First-principles data

We ran hybrid DFT (HSE06) on the (101̄1) Nb₃HfO₆ surface (R3̄) (terminated by O over O and HfNb, from the bulk band edges) and found that its E_vac − E_CBM is 2.68 eV.
When the (111̄) ordered CuGa₀.₅Al₀.₅SeS surface (C2) (terminated by S over Al, from the bulk band edges) is calculated with DFT (r2SCAN), the valence band maximum below the vacuum level is 5.67 eV.
When Sr2CoOsO6 (I4/m) is calculated with DFT (r2SCAN), the theoretical band gap Eg is 0.00 eV.
We ran r2SCAN+rVV10 on Rb3Ti3P7S25 (P63) and found that its minimum P–S interatomic distance is 1.95 angstrom, its minimum Ti–S interatomic distance is 2.39 angstrom and its minimum Rb–S interatomic distance is 3.40 angstrom.
We ran DFT (r2SCAN) on the (11-20) surface of Sc4IrZnGa2 (R-3m) (ending in Sc4IrZnGa2 over Sc4IrZnGa2) and found that its work function Φ is 3.94 eV.
We ran hybrid DFT (HSE06) on a cadmium-on-gallium substitution next to a magnesium-on-gallium substitution in wurtzite GaN (P6₃mc) and found that its total magnetic moment in charge state 0 is 2 μ_B, its total magnetic moment in charge state -1 is 1 μ_B and its total magnetic moment in charge state -2 is 0 μ_B.
When a copper divacancy in cuprite Cu₂O is calculated with DFT (r2SCAN), the Eb (Vac_Cu⁻¹ + Vac_Cu⁻¹ -> (Vac_Cu-Vac_Cu)⁻², energy released on pairing) is -0.36 eV.
When a nitrogen-on-selenium substitution in ZnErCsSe₃ (Cmcm) (Wyckoff site 4c, atomic coordinates 0, 0.95, 0.25) is calculated with hybrid DFT (HSE06) (remark: further charges may be stable; 4f levels left out), the acceptor ionization energy (−1/0) is 0.31 eV and the charge-state transition level (−1/0) under the CBM is 2.74 eV.
When NiSr₃Ba (I4mm) is calculated with r2SCAN+rVV10, the interlayer spacing in the crystal is 6.22 angstrom and the d_min (interlayer, atom to atom) is 4.27 angstrom.
We ran r2SCAN+rVV10 with HSE06 band edges on Sr on Au's site in BaLaAuSeS2 (Cmcm) and found that its N_unpaired (q = +1) is 0.00, its N_unpaired (q = 0) is 1 and its N_unpaired (q = -1) is 0.00.
We ran r2SCAN with HSE06 band edges on interstitial O in Ba3(VO)2(PO4)4 (P-1) (in equilibrium with the phases into which the crystal would decompose) and found that its E_form at the VBM (q = +2) is 1.02 eV, its E_form at the VBM (q = +1) is 1.34 eV, its E_form at the VBM (q = 0) is 2.73 eV, its E_form at the VBM (q = -1) is 5.38 eV and its E_form at the VBM (q = -2) is 7.33 eV.
When the (110) alpha-ZrSb₂ surface (terminated by Sb over Sb and Zr) is calculated with DFT (r2SCAN), the work function Φ is 4.14 eV.
When the (111) spinel Co₂CuS₄ surface (terminated by Co over Cu) is calculated with DFT (r2SCAN), the work function Φ is 4.11 eV.
When a sulfur vacancy defect in Y₄N₂S₃ (Pnnm) (4g site at (0.3, 0.8, 0), under growth conditions most favorable to the defect) is calculated with r2SCAN with HSE06 band edges (remark: further charges may be stable), the formation energy for EF in the middle of the band gap is 0.23 eV.
When a sulfur-on-selenium substitution in marcasite-type FeSe₂ (Pnnm) is calculated with r2SCAN with HSE06 band edges, the full width at half maximum of the emission band at room temperature for electron capture at charge +1 is 0.23 eV.
We ran hybrid DFT (HSE06) on helium interstitial migration in ordered ferroelectric Hf₀.₅Zr₀.₅O₂ (Pc) (q = 0) and found that its migration barrier within the (0 1 0) plane is 1.40 eV.
When a fluorine-on-oxygen substitution in Na₂KP₃O₉ (P1̄) (2i site at (0.39, 0.11, 0.23), under the growth conditions most favorable for the defect) is calculated with r2SCAN with HSE06 band edges, the formation energy for EF in the middle of the band gap is 0.95 eV.
We ran r2SCAN with HSE06 band edges on a tellurium-on-bismuth substitution in BiMg₃N (Pm3̄m) (growth conditions giving the lowest defect formation energy) and found that its E_form at the VBM (q = +1) is -0.57 eV and its E_form at the VBM (q = 0) is 0.69 eV.
When the (001) NdP₃O₉ surface (C222₁) (terminated by a half-occupied layer of O over O and PO₃, from the bulk band edges) is calculated with hybrid DFT (HSE06) (remark: 4f levels left out), the valence band maximum below the vacuum level is 8.55 eV.
When a substitutionally disordered alloy of Ba₀.₇₅Sr₀.₂₅Cu₂O₂ (I4₁/amd) is calculated with DFT (r2SCAN), the heat of formation is -1.50 eV per atom.
When the (001) Nb₃IrS₈ surface (C2/c) (terminated by S over 2 S) is calculated with r2SCAN+rVV10, the vertical relaxation of surface sulfur (negative towards the centre of the slab) is 0.01 angstrom.
We ran hybrid DFT (HSE06) on the (001) surface of K2NaTlO3 (P21/c) (ending in O over 2 K, from the bulk band edges) and found that its E_vac − E_CBM is 2.78 eV.
We ran DFT (r2SCAN) on CoCrP (Pnma) and found that its minimum Co–P interatomic distance is 2.20 angstrom and its minimum Cr–P interatomic distance is 2.43 angstrom.
When the (101) surface of YPS4 (I41/acd) (ending in 3 S over Y2S2 and 2 S) is calculated with DFT (r2SCAN), the theoretical surface bandgap Eg is 2.56 eV.
We ran DFT (r2SCAN) on the (101̄1) RbSbF₆ surface (R3̄) (terminated by a half-occupied layer of Rb over F, from the bulk band edges) and found that its E_vac − E_CBM is 2.17 eV.
We ran r2SCAN with HSE06 band edges on Li on Zn's site in CdZnS2 (P-4m2) (in the growth that favours it most) (remark: further charges may be stable) and found that its E_form at the VBM (q = +1) is 1.27 eV, its E_form at the VBM (q = 0) is 1.17 eV and its E_form at the VBM (q = -1) is 1.40 eV.
We ran r2SCAN with HSE06 band edges on O vacancy in theta-Al2O3 (C2/m) (site 4i at 0.16 0 0.61) (remark: further charges may be stable) and found that its emission linewidth at room temperature for hole capture by the 0 charge state is 0.84 eV.
When an oxygen vacancy defect in orthorhombic Mo₃Sc₂O₁₂ (8d: 0.24, 0.32, 0.49) is calculated with hybrid DFT (HSE06) (remark: further charges may be stable), the charge-state transition level (+1/+2) referenced to the VBM is 3.56 eV, the charge-state transition level (+1/+2) under the CBM is 1.59 eV, the charge-state transition level (0/+1) referenced to the VBM is 3.97 eV and the donor ionization energy (0/+1) is 1.17 eV.
When the (10-1) surface of Ni7Si8 (P2/m) (ending in half a plane of Ni over Ni2Si2) is calculated with DFT (r2SCAN), the surface formation energy is 1.81 J m⁻².
We ran DFT (r2SCAN) on a substitutionally disordered alloy of Cu₃Sb₀.₂₅As₀.₇₅S₄ (I4̄2m) and found that its mixing energy is 1.9 meV atom⁻¹, its interaction parameter Ω is 0.083 eV per shared site, its mass per unit volume is 4.57 g/cm3 and its relative excess volume V^E/V_Vegard is 0.0 %.
When the (0001) η-Zn₂Mg surface (P6₃/mmc) (terminated by a half-occupied layer of Mg over 3 Zn) is calculated with DFT (r2SCAN), the work function Φ is 3.59 eV.
When the (10-1) surface of LaSe2 (P21/c) (ending in La over Se, from the bulk band edges) is calculated with r2SCAN+rVV10, the valence band maximum below the vacuum level is 4.39 eV.